Relaxed structures from a DFT study of In at the coincidence interface of Mo(110) with β-Si3N4(0001)

They can include metastable forms and reference structures, such as a clean host or a free molecule. Learned potentials proposed many of the starting structures, and made any amorphous part.

A periodic cell (InMo89N64Si48), relaxed in r2SCAN with the first 43 atoms held:
202
Lattice="0 7.7175 0 -13.6428 0 0 -1.589 -1.1952 25.0863" pbc="T T T"
Mo -8.42 0.877 0.298
Mo -11.044 1.123 0.42
Mo -5.679 1.087 0.377
Mo -12.134 3.573 0.398
Mo -6.43 3.648 0.365
Mo -1.152 3.65 0.389
Mo -9.145 3.692 0.401
Mo -12.894 6.326 0.419
Mo -1.97 6.362 0.403
Mo -0.095 1.065 0.539
Mo -3.803 3.901 0.468
Mo -4.747 6.328 0.488
Mo -2.956 1.171 0.599
Mo -10.226 6.048 0.669
Mo -7.429 6.262 0.733
N -11.529 1.501 22.033
N -2.222 1.028 22.066
N -6.637 1.457 22.091
Si -14.833 2.458 22.116
N -9.056 4.964 22.099
N -4.761 5.199 22.065
N -13.46 5.405 22.12
Si -10.848 -0.092 22.189
Si -8.401 1.648 22.213
Si -4.013 3.615 22.18
N -2.261 3.849 22.215
Si -1.586 5.47 22.223
Si -7.99 6.339 22.232
N -9.079 0.025 22.329
N -4.514 -0.034 23.431
Si -12.052 2.371 23.426
N -13.751 2.521 23.428
Si -2.784 0.249 23.51
Si -5.623 1.343 23.496
Si -12.49 5.491 23.542
Si -5.175 6.053 23.508
N -11.491 -0.788 23.635
N -8.998 2.539 23.582
N -4.45 2.666 23.573
N -11.335 4.028 23.596
Si -9.538 4.213 23.588
N -6.906 6.341 23.62
N -2.11 6.243 23.74
Mo -10.157 2.352 2.574
Mo -7.413 2.396 2.599
Mo -0.172 4.972 2.598
Mo -11.986 7.513 2.638
Mo -6.503 -0.11 2.716
Mo -12.906 2.389 2.696
Mo -4.705 2.437 2.673
Mo -1.975 2.444 2.656
Mo -11.083 4.906 2.68
Mo -8.314 4.919 2.739
Mo -5.598 4.965 2.72
Mo -2.884 5.009 2.675
Mo -9.253 7.541 2.682
Mo -1.073 7.534 2.669
Mo -3.815 7.553 2.674
Mo -13.809 1.111 4.886
Mo -11.075 1.096 4.889
Mo -8.355 1.106 4.878
Mo -5.611 1.116 4.884
Mo -2.885 1.114 4.905
Mo -11.996 3.659 4.887
Mo -9.258 3.659 4.885
Mo -6.518 3.671 4.902
Mo -3.788 3.688 4.901
Mo -1.074 3.694 4.898
Mo -12.897 6.245 4.887
Mo -10.171 6.248 4.885
Mo -4.71 6.25 4.908
Mo -7.436 6.253 4.912
Mo -1.984 6.259 4.893
Mo -11.985 -0.184 7.107
Mo -9.262 -0.182 7.109
Mo -6.518 -0.182 7.129
Mo -3.789 -0.173 7.135
Mo -1.076 -0.167 7.126
Mo -12.908 2.395 7.103
Mo -10.165 2.378 7.099
Mo -7.427 2.397 7.11
Mo -4.701 2.404 7.114
Mo -1.998 2.411 7.118
Mo -13.822 4.977 7.125
Mo -11.083 4.952 7.114
Mo -8.353 4.959 7.102
Mo -5.6 4.972 7.133
Mo -2.878 4.984 7.151
Mo -13.857 1.125 9.299
Mo -11.094 1.131 9.325
Mo -8.326 1.102 9.309
Mo -5.628 1.051 9.311
Mo -2.912 1.086 9.347
Mo -11.964 3.701 9.311
Mo -9.249 3.657 9.32
Mo -6.548 3.692 9.289
Mo -10.152 6.214 9.323
Mo -7.431 6.232 9.33
Mo -12.895 6.259 9.318
Mo -3.8 3.697 9.378
Mo -1.078 3.696 9.396
Mo -4.733 6.232 9.424
Mo -2.018 6.271 9.419
Mo -11.943 -0.249 11.448
Mo -9.191 -0.187 11.409
Mo -4.759 2.444 11.362
Mo -1.033 -0.158 11.528
Mo -7.418 2.398 11.492
Mo -13.656 5.044 11.473
Mo -10.994 4.979 11.528
Mo -6.484 -0.079 11.609
Mo -10.09 2.279 11.605
In -12.937 2.356 11.64
Mo -8.333 4.836 11.552
Mo -5.689 5.037 11.637
Mo -2.178 2.3 11.737
Mo -2.869 5.031 11.671
Mo -3.78 -0.074 11.757
N -2.349 0.683 13.144
N -2.427 3.683 13.379
N -6.788 1.332 13.451
N -11.437 1.36 13.474
Si -4.166 3.541 13.497
N -9.088 4.934 13.53
N -4.692 5.214 13.494
Si -1.3 6.188 13.472
Si -10.872 -0.31 13.602
Si -8.527 1.559 13.599
Si -7.981 6.291 13.578
N -9.13 -0.093 13.66
Si -14.405 3.429 13.651
N -13.662 5.016 13.793
N -4.594 0.027 14.726
Si -2.839 0.263 14.812
Si -5.708 1.404 14.838
N -11.358 3.839 14.849
Si -12.024 2.21 14.878
Si -9.602 4.054 14.908
Si -5.244 6.11 14.871
N -13.787 2.475 14.952
N -8.912 2.454 15.026
N -4.64 2.786 14.977
Si -12.427 5.203 15.023
N -6.996 6.26 15.003
N -2.021 6.454 15.003
N -11.432 6.627 15.041
N -2.326 1.094 16.288
Si -1.222 2.458 16.331
N -2.269 3.883 16.277
N -4.756 5.288 16.346
Si -10.858 -0.209 16.435
N -9.099 -0.02 16.409
N -11.604 1.386 16.362
N -6.629 1.419 16.352
Si -8.384 1.595 16.429
Si -4.043 3.674 16.355
N -9.106 4.886 16.379
Si -1.547 5.494 16.379
Si -8.037 6.285 16.414
N -13.429 5.29 16.451
N -4.563 0.017 17.742
Si -2.807 0.216 17.748
Si -5.613 1.434 17.775
Si -12.113 2.263 17.777
N -13.883 2.411 17.78
N -4.549 2.845 17.803
N -11.388 3.873 17.803
Si -9.621 4.059 17.822
Si -5.277 6.121 17.788
N -7.043 6.277 17.847
N -2.045 6.339 17.82
N -8.866 2.465 17.855
Si -12.432 5.293 17.868
N -11.366 6.697 17.882
N -2.286 1.034 19.204
N -11.605 1.435 19.221
N -6.597 1.463 19.23
Si -1.23 2.448 19.22
N -2.273 3.87 19.237
N -4.791 5.265 19.227
Si -10.84 -0.155 19.299
N -9.08 0.02 19.325
Si -8.361 1.63 19.297
Si -4.032 3.673 19.253
N -9.099 4.906 19.256
N -13.434 5.342 19.29
Si -1.563 5.483 19.279
Si -8.034 6.314 19.298
Si -2.8 0.192 20.65
Si -12.103 2.321 20.629
N -13.868 2.451 20.641
N -4.561 0.004 20.678
Si -5.606 1.428 20.665
N -8.862 2.482 20.73
N -4.521 2.813 20.691
N -11.382 3.931 20.716
Si -9.605 4.087 20.706
Si -12.428 5.351 20.712
Si -5.278 6.105 20.672
N -7.036 6.31 20.733
N -2.074 6.306 20.732
N -11.358 -0.967 20.751

A periodic cell (InMo89N64Si48), relaxed in r2SCAN with the first 43 atoms held:
202
Lattice="0 7.7175 0 -13.6428 0 0 -1.589 -1.1952 25.0863" pbc="T T T"
Mo -8.42 0.877 0.298
Mo -11.044 1.123 0.42
Mo -5.679 1.087 0.377
Mo -12.134 3.573 0.398
Mo -6.43 3.648 0.365
Mo -1.152 3.65 0.389
Mo -9.145 3.692 0.401
Mo -12.894 6.326 0.419
Mo -1.97 6.362 0.403
Mo -0.095 1.065 0.539
Mo -3.803 3.901 0.468
Mo -4.747 6.328 0.488
Mo -2.956 1.171 0.599
Mo -10.226 6.048 0.669
Mo -7.429 6.262 0.733
N -11.529 1.501 22.033
N -2.222 1.028 22.066
N -6.637 1.457 22.091
Si -14.833 2.458 22.116
N -9.056 4.964 22.099
N -4.761 5.199 22.065
N -13.46 5.405 22.12
Si -10.848 -0.092 22.189
Si -8.401 1.648 22.213
Si -4.013 3.615 22.18
N -2.261 3.849 22.215
Si -1.586 5.47 22.223
Si -7.99 6.339 22.232
N -9.079 0.025 22.329
N -4.514 -0.034 23.431
Si -12.052 2.371 23.426
N -13.751 2.521 23.428
Si -2.784 0.249 23.51
Si -5.623 1.343 23.496
Si -12.49 5.491 23.542
Si -5.175 6.053 23.508
N -11.491 -0.788 23.635
N -8.998 2.539 23.582
N -4.45 2.666 23.573
N -11.335 4.028 23.596
Si -9.538 4.213 23.588
N -6.906 6.341 23.62
N -2.11 6.243 23.74
Mo -10.159 2.346 2.574
Mo -7.415 2.387 2.598
Mo -0.176 4.963 2.601
Mo -11.987 7.505 2.642
Mo -6.506 -0.118 2.72
Mo -12.908 2.379 2.693
Mo -4.71 2.428 2.672
Mo -1.979 2.434 2.658
Mo -11.086 4.9 2.678
Mo -8.317 4.912 2.74
Mo -5.6 4.956 2.72
Mo -2.891 5.001 2.673
Mo -9.254 7.536 2.683
Mo -3.815 7.545 2.678
Mo -1.078 7.526 2.669
Mo -13.816 1.092 4.883
Mo -11.08 1.078 4.893
Mo -8.364 1.091 4.882
Mo -5.615 1.104 4.886
Mo -2.893 1.099 4.905
Mo -12.001 3.64 4.889
Mo -9.257 3.643 4.877
Mo -6.526 3.658 4.906
Mo -3.793 3.674 4.909
Mo -1.083 3.672 4.893
Mo -12.903 6.227 4.88
Mo -10.177 6.226 4.891
Mo -7.441 6.24 4.914
Mo -4.718 6.237 4.912
Mo -1.983 6.241 4.904
Mo -12.001 -0.213 7.099
Mo -9.26 -0.208 7.112
Mo -6.535 -0.197 7.138
Mo -3.801 -0.194 7.133
Mo -1.09 -0.191 7.123
Mo -12.91 2.37 7.116
Mo -10.175 2.358 7.096
Mo -7.432 2.374 7.108
Mo -4.707 2.384 7.119
Mo -1.986 2.375 7.138
Mo -13.826 4.93 7.12
Mo -11.084 4.921 7.101
Mo -8.369 4.94 7.12
Mo -5.611 4.955 7.141
Mo -2.897 4.961 7.148
Mo -12.936 6.172 9.239
Mo -5.64 1.025 9.317
Mo -11.058 1.103 9.315
Mo -8.351 1.092 9.327
Mo -11.969 3.612 9.346
Mo -9.246 3.648 9.307
Mo -6.542 3.673 9.297
Mo -13.82 1.106 9.377
Mo -2.93 1.065 9.361
Mo -3.803 3.666 9.39
Mo -1.101 3.657 9.385
Mo -10.189 6.184 9.351
Mo -7.443 6.211 9.354
Mo -4.753 6.222 9.424
Mo -2.036 6.227 9.396
Mo -9.198 -0.199 11.408
Mo -4.773 2.4 11.388
In -12.126 -0.32 11.497
Mo -1.193 -0.189 11.502
Mo -7.418 2.404 11.476
Mo -13.599 4.902 11.463
Mo -6.513 -0.104 11.632
Mo -10.239 2.347 11.586
Mo -12.937 2.382 11.605
Mo -8.327 4.807 11.569
Mo -10.918 4.854 11.578
Mo -5.678 5.032 11.643
Mo -2.084 2.283 11.728
Mo -2.898 4.98 11.656
Mo -3.834 -0.092 11.771
N -2.389 0.687 13.13
N -6.756 1.343 13.441
N -2.346 3.651 13.37
Si -1.342 6.111 13.446
N -11.449 1.565 13.46
Si -4.094 3.522 13.504
N -9.102 4.996 13.526
N -4.656 5.19 13.498
Si -10.858 -0.089 13.616
Si -8.487 1.637 13.58
Si -14.284 3.368 13.601
Si -7.992 6.353 13.574
N -9.126 -0.003 13.674
N -13.645 5.029 13.773
N -4.589 0.02 14.72
Si -2.832 0.264 14.804
Si -5.685 1.408 14.836
Si -12.004 2.326 14.916
N -11.339 3.946 14.883
Si -9.587 4.116 14.915
Si -5.24 6.102 14.862
N -13.753 2.512 15.003
N -8.887 2.516 15.016
N -4.6 2.777 14.98
Si -12.429 5.291 15.001
N -6.995 6.281 14.995
N -2.024 6.449 14.985
N -11.459 6.751 14.984
N -2.31 1.099 16.281
N -6.617 1.44 16.344
Si -1.214 2.477 16.339
N -2.264 3.898 16.289
N -4.764 5.288 16.345
Si -10.851 -0.151 16.426
N -9.09 0.021 16.402
N -11.563 1.454 16.371
Si -8.372 1.636 16.418
Si -4.031 3.682 16.36
N -9.101 4.933 16.39
N -13.42 5.348 16.436
Si -1.543 5.509 16.372
Si -8.027 6.323 16.414
N -4.557 0.027 17.736
Si -2.8 0.227 17.744
Si -5.607 1.444 17.772
Si -12.105 2.298 17.79
N -13.877 2.429 17.792
N -4.541 2.852 17.805
N -11.385 3.907 17.813
Si -9.617 4.089 17.824
Si -5.272 6.131 17.786
N -7.037 6.303 17.849
N -2.046 6.348 17.816
N -8.853 2.497 17.851
Si -12.429 5.327 17.857
N -11.364 6.733 17.861
N -2.283 1.041 19.204
N -11.597 1.455 19.225
N -6.593 1.473 19.226
Si -1.227 2.457 19.225
N -2.27 3.878 19.242
N -4.791 5.272 19.226
Si -10.836 -0.136 19.294
N -9.077 0.038 19.32
Si -8.356 1.648 19.291
Si -4.029 3.68 19.254
N -9.097 4.926 19.262
N -13.431 5.362 19.282
Si -1.561 5.492 19.275
Si -8.031 6.332 19.299
Si -2.798 0.195 20.647
Si -12.101 2.33 20.634
N -13.866 2.457 20.646
N -11.357 -0.958 20.743
N -4.56 0.008 20.676
Si -5.605 1.432 20.664
N -8.859 2.49 20.73
N -4.52 2.817 20.69
N -11.382 3.939 20.72
Si -9.604 4.094 20.706
Si -12.428 5.359 20.708
Si -5.277 6.11 20.672
N -7.034 6.318 20.734
N -2.073 6.31 20.731

A periodic cell (InMo89N64Si48), relaxed in r2SCAN with the first 43 atoms held:
202
Lattice="0 7.7175 0 -13.6428 0 0 -1.589 -1.1952 25.0863" pbc="T T T"
Mo -8.42 0.877 0.298
Mo -11.044 1.123 0.42
Mo -5.679 1.087 0.377
Mo -12.134 3.573 0.398
Mo -6.43 3.648 0.365
Mo -1.152 3.65 0.389
Mo -9.145 3.692 0.401
Mo -12.894 6.326 0.419
Mo -1.97 6.362 0.403
Mo -0.095 1.065 0.539
Mo -3.803 3.901 0.468
Mo -4.747 6.328 0.488
Mo -2.956 1.171 0.599
Mo -10.226 6.048 0.669
Mo -7.429 6.262 0.733
N -11.529 1.501 22.033
N -2.222 1.028 22.066
N -6.637 1.457 22.091
Si -14.833 2.458 22.116
N -9.056 4.964 22.099
N -4.761 5.199 22.065
N -13.46 5.405 22.12
Si -10.848 -0.092 22.189
Si -8.401 1.648 22.213
Si -4.013 3.615 22.18
N -2.261 3.849 22.215
Si -1.586 5.47 22.223
Si -7.99 6.339 22.232
N -9.079 0.025 22.329
N -4.514 -0.034 23.431
Si -12.052 2.371 23.426
N -13.751 2.521 23.428
Si -2.784 0.249 23.51
Si -5.623 1.343 23.496
Si -12.49 5.491 23.542
Si -5.175 6.053 23.508
N -11.491 -0.788 23.635
N -8.998 2.539 23.582
N -4.45 2.666 23.573
N -11.335 4.028 23.596
Si -9.538 4.213 23.588
N -6.906 6.341 23.62
N -2.11 6.243 23.74
Mo -10.151 2.362 2.573
Mo -7.407 2.408 2.597
Mo -0.166 4.981 2.596
Mo -11.979 7.52 2.638
Mo -6.498 -0.097 2.711
Mo -12.899 2.398 2.69
Mo -4.701 2.446 2.67
Mo -1.969 2.452 2.65
Mo -11.076 4.913 2.678
Mo -8.309 4.93 2.741
Mo -5.591 4.975 2.72
Mo -2.88 5.018 2.668
Mo -1.069 7.544 2.665
Mo -9.245 7.555 2.674
Mo -3.807 7.561 2.675
Mo -13.794 1.128 4.874
Mo -11.06 1.116 4.883
Mo -8.348 1.121 4.876
Mo -5.603 1.131 4.88
Mo -2.876 1.133 4.896
Mo -11.982 3.679 4.882
Mo -9.244 3.676 4.88
Mo -6.51 3.686 4.903
Mo -3.773 3.705 4.897
Mo -1.06 3.712 4.889
Mo -12.881 6.264 4.872
Mo -10.164 6.263 4.892
Mo -7.428 6.269 4.909
Mo -4.705 6.266 4.897
Mo -1.968 6.276 4.894
Mo -11.98 -0.155 7.107
Mo -9.238 -0.154 7.102
Mo -6.51 -0.153 7.13
Mo -3.773 -0.153 7.118
Mo -1.052 -0.15 7.106
Mo -12.879 2.427 7.1
Mo -10.15 2.415 7.096
Mo -7.413 2.428 7.107
Mo -4.687 2.433 7.106
Mo -1.961 2.433 7.107
Mo -13.787 4.997 7.121
Mo -11.059 4.982 7.104
Mo -8.34 4.992 7.107
Mo -5.582 4.997 7.129
Mo -2.878 5.01 7.131
Mo -8.317 1.149 9.313
Mo -5.62 1.077 9.302
Mo -2.928 1.088 9.28
Mo -13.795 1.177 9.331
Mo -11.058 1.16 9.302
Mo -9.239 3.701 9.33
Mo -6.527 3.729 9.288
Mo -1.02 3.778 9.317
Mo -12.844 6.286 9.304
Mo -10.147 6.262 9.343
Mo -7.417 6.257 9.339
Mo -11.945 3.714 9.373
Mo -3.784 3.724 9.373
Mo -4.723 6.273 9.406
Mo -1.967 6.299 9.387
Mo -9.177 -0.111 11.395
Mo -4.804 2.415 11.351
Mo -0.971 -0.189 11.469
Mo -11.999 -0.065 11.456
Mo -7.4 2.435 11.494
In -1.993 2.362 11.532
Mo -8.311 4.861 11.534
Mo -13.619 5.096 11.546
Mo -6.473 -0.092 11.623
Mo -10.157 2.394 11.58
Mo -12.809 2.46 11.558
Mo -10.952 5.101 11.617
Mo -5.66 5.077 11.65
Mo -2.946 5.063 11.649
Mo -3.73 -0.073 11.7
N -2.245 0.147 13.262
N -11.56 1.428 13.344
N -2.358 3.664 13.368
N -6.787 1.321 13.454
Si -4.099 3.471 13.511
N -9.202 5.006 13.498
N -4.695 5.125 13.519
Si -1.619 6.106 13.524
Si -10.903 -0.28 13.575
Si -8.521 1.61 13.584
Si -14.292 3.435 13.579
Si -8.041 6.333 13.568
N -9.173 -0.023 13.655
N -13.744 5.143 13.797
N -4.635 -0.03 14.756
Si -5.709 1.367 14.846
Si -12.069 2.246 14.842
N -11.412 3.884 14.831
Si -2.881 0.113 14.9
Si -9.655 4.092 14.892
Si -5.283 6.048 14.87
N -13.81 2.495 14.956
N -8.931 2.496 15.011
N -4.611 2.722 14.988
Si -12.495 5.262 15.012
N -7.043 6.238 14.984
N -11.478 6.683 15.023
N -2.187 6.268 15.132
N -2.313 1.01 16.301
N -11.607 1.417 16.326
Si -1.243 2.405 16.326
N -2.301 3.8 16.342
Si -10.878 -0.183 16.423
N -9.118 -0.002 16.397
N -6.646 1.412 16.352
Si -8.4 1.614 16.416
Si -4.068 3.626 16.372
N -9.15 4.906 16.373
N -4.819 5.225 16.354
Si -8.065 6.292 16.408
N -13.459 5.291 16.468
Si -1.586 5.399 16.458
N -4.578 -0.017 17.746
Si -2.816 0.168 17.773
Si -5.629 1.403 17.779
Si -12.124 2.269 17.761
N -13.893 2.382 17.776
N -4.565 2.807 17.823
N -11.403 3.878 17.804
Si -9.64 4.066 17.818
Si -5.303 6.088 17.787
N -7.067 6.274 17.84
N -8.873 2.476 17.85
Si -12.446 5.297 17.869
N -2.075 6.289 17.873
N -11.387 6.711 17.869
N -2.291 1.012 19.211
N -11.606 1.441 19.209
N -6.609 1.446 19.234
Si -1.234 2.426 19.22
N -4.812 5.24 19.23
Si -10.851 -0.151 19.291
N -9.092 0.023 19.319
Si -8.371 1.631 19.292
Si -4.041 3.651 19.259
N -2.279 3.845 19.264
N -9.113 4.909 19.254
N -13.439 5.335 19.301
Si -1.57 5.457 19.314
Si -8.048 6.316 19.295
Si -12.104 2.319 20.624
N -13.868 2.441 20.641
N -11.362 -0.964 20.748
N -4.566 -0.006 20.679
Si -2.806 0.184 20.657
Si -5.612 1.418 20.665
N -8.864 2.483 20.73
N -4.527 2.802 20.701
N -11.383 3.929 20.721
Si -9.608 4.086 20.706
Si -12.426 5.349 20.713
Si -5.286 6.096 20.669
N -7.044 6.308 20.729
N -2.083 6.299 20.75

A slab (InMo90N64Si48), relaxed in r2SCAN with the first 43 atoms held:
203
Lattice="0 7.7175 0 -13.6428 0 0 0 0 36.51" pbc="T T F"
N -2.222 1.028 15.489
N -11.529 1.501 15.456
N -6.637 1.457 15.515
Si -1.19 2.458 15.539
N -9.056 4.964 15.523
N -4.761 5.199 15.489
N -13.46 5.405 15.544
Si -8.401 1.648 15.637
Si -4.013 3.615 15.604
N -2.261 3.849 15.639
Si -1.586 5.47 15.646
Si -10.848 7.625 15.613
Si -7.99 6.339 15.655
N -9.079 0.025 15.752
Si -12.052 2.371 16.849
Si -2.784 0.249 16.934
Si -5.623 1.343 16.92
N -0.108 2.521 16.851
Si -5.175 6.053 16.932
N -4.514 7.683 16.855
N -8.998 2.539 17.006
N -4.45 2.666 16.996
N -11.335 4.028 17.02
Si -9.538 4.213 17.011
Si -12.49 5.491 16.966
N -6.906 6.341 17.044
N -11.491 6.929 17.059
N -2.11 6.243 17.164
Mo -10.009 7.399 18.808
Mo -0.08 2.378 18.908
Mo -10.734 2.497 18.911
Mo -8.019 2.453 18.875
Mo -2.741 2.455 18.899
Mo -0.84 5.131 18.929
Mo -3.559 5.167 18.913
Mo -12.633 7.645 18.93
Mo -7.268 7.608 18.887
Mo -5.392 2.706 18.978
Mo -6.336 5.132 18.998
Mo -1.684 7.586 19.049
Mo -4.545 7.692 19.109
Mo -11.815 4.852 19.179
Mo -9.018 5.067 19.243
In -0.478 1.166 5.602
N -9.126 0.051 6.721
N -2.324 4.298 6.652
N -1.902 7.629 6.731
N -11.713 1.36 6.891
N -6.636 1.465 6.893
Si -0.742 3.544 6.869
N -9.16 4.957 6.915
N -4.947 5.311 6.866
Si -8.214 1.492 7.148
Si -3.945 4.08 7.12
N -0.027 5.179 7.078
Si -1.614 5.953 7.091
Si -10.815 0.045 7.171
Si -8.292 6.281 7.164
N -4.57 0.06 8.229
Si -5.583 1.489 8.214
Si -5.329 6.163 8.244
Si -2.804 0.065 8.275
Si -12.135 2.27 8.276
N -0.237 2.616 8.322
N -4.412 2.858 8.268
N -11.409 3.875 8.251
Si -9.65 4.085 8.268
Si -12.477 5.262 8.349
N -8.95 2.444 8.356
N -7.106 6.4 8.38
N -11.374 6.674 8.366
N -2.281 6.188 8.646
N -2.255 0.998 9.692
N -6.582 1.525 9.746
Si -1.25 2.428 9.735
N -9.124 0.029 9.768
N -11.67 1.417 9.761
Si -8.349 1.646 9.825
Si -4.05 3.697 9.791
N -2.288 3.823 9.819
N -9.123 4.883 9.786
N -13.424 5.344 9.843
N -4.882 5.263 9.755
Si -8.079 6.305 9.845
Si -10.894 7.558 9.845
Si -1.564 5.409 9.931
N -4.565 0.008 11.182
Si -2.797 0.186 11.176
Si -5.605 1.435 11.191
Si -12.136 2.281 11.197
N -0.251 2.418 11.193
N -4.544 2.837 11.221
N -11.396 3.883 11.226
Si -9.636 4.07 11.235
Si -5.299 6.12 11.201
N -8.869 2.477 11.253
Si -12.436 5.304 11.266
N -7.073 6.314 11.259
N -2.051 6.311 11.327
N -11.369 6.714 11.276
N -2.288 1.03 12.626
N -11.609 1.445 12.634
N -6.601 1.464 12.645
Si -1.235 2.445 12.64
N -4.817 5.255 12.644
N -9.091 0.031 12.725
Si -8.361 1.637 12.706
Si -4.034 3.67 12.676
N -2.274 3.864 12.702
N -9.106 4.911 12.673
N -13.425 5.342 12.709
Si -8.047 6.324 12.72
Si -10.848 7.575 12.711
Si -1.558 5.471 12.753
N -4.565 0.001 14.104
Si -2.804 0.195 14.074
Si -5.61 1.426 14.085
Si -12.104 2.322 14.051
N -0.224 2.448 14.063
N -8.861 2.483 14.145
N -4.527 2.811 14.114
N -11.379 3.93 14.142
Si -9.604 4.088 14.128
Si -12.423 5.349 14.132
Si -5.282 6.103 14.091
N -7.043 6.315 14.151
N -2.077 6.31 14.181
N -11.357 6.755 14.164
Mo -11.743 1.155 21.086
Mo -9.007 1.199 21.11
Mo -1.761 3.773 21.105
Mo -13.57 6.315 21.148
Mo -6.296 1.238 21.184
Mo -3.564 1.243 21.162
Mo -0.849 1.191 21.208
Mo -12.67 3.707 21.193
Mo -7.192 3.767 21.232
Mo -4.477 3.811 21.184
Mo -10.843 6.344 21.191
Mo -2.664 6.336 21.179
Mo -8.096 6.411 21.232
Mo -5.406 6.358 21.187
Mo -9.905 3.723 21.252
Mo -13.577 2.46 23.394
Mo -10.844 2.463 23.404
Mo -8.11 2.474 23.422
Mo -5.377 2.488 23.408
Mo -2.66 2.493 23.402
Mo -11.763 5.049 23.41
Mo -0.839 5.046 23.394
Mo -9.033 5.058 23.431
Mo -6.303 5.054 23.419
Mo -3.568 5.062 23.401
Mo -12.659 7.613 23.407
Mo -9.947 7.631 23.399
Mo -7.209 7.637 23.4
Mo -4.477 7.635 23.414
Mo -1.751 7.627 23.392
Mo -11.76 1.188 25.629
Mo -9.029 1.193 25.642
Mo -6.299 1.198 25.641
Mo -3.567 1.196 25.63
Mo -0.842 1.193 25.624
Mo -12.666 3.762 25.632
Mo -9.94 3.762 25.634
Mo -7.207 3.767 25.643
Mo -4.478 3.77 25.641
Mo -1.75 3.764 25.627
Mo -13.579 6.336 25.63
Mo -10.849 6.339 25.643
Mo -8.121 6.343 25.646
Mo -5.388 6.347 25.639
Mo -2.659 6.338 25.633
Mo -13.578 2.476 27.871
Mo -10.851 2.48 27.879
Mo -8.123 2.479 27.88
Mo -5.388 2.477 27.879
Mo -2.66 2.476 27.873
Mo -11.761 5.049 27.874
Mo -3.571 5.049 27.875
Mo -0.843 5.05 27.875
Mo -9.03 5.054 27.883
Mo -6.3 5.05 27.88
Mo -12.67 7.624 27.875
Mo -9.944 7.623 27.878
Mo -7.211 7.625 27.881
Mo -4.482 7.621 27.878
Mo -1.755 7.622 27.874
Mo -11.764 1.191 30.003
Mo -9.033 1.193 30.006
Mo -6.301 1.189 30.003
Mo -3.57 1.192 30.005
Mo -0.845 1.192 30.004
Mo -12.668 3.764 30.005
Mo -9.945 3.762 30.005
Mo -7.21 3.765 30.004
Mo -4.478 3.764 30.003
Mo -1.75 3.764 29.999
Mo -13.58 6.335 30.002
Mo -10.852 6.338 30.007
Mo -8.125 6.334 30.005
Mo -5.391 6.337 30.004
Mo -2.663 6.338 30.002
